Simulation summary

Al3PAsSb (space group Cm), (010) surface, 4.1 Å film by DFT (PBEsol) => surface energy γ 0.63 J m-2